Simulation summary

compound & symmetry & theory & remark & formation enthalpy [eV atom⁻¹] \\
\hline
Pb₃Sn₃SeS₂Te₃ & Cm, No. 8 & PET-OMat-S (machine-learned potential) & doubtful: it includes the strain energy of another functional's geometry & -0.4 \\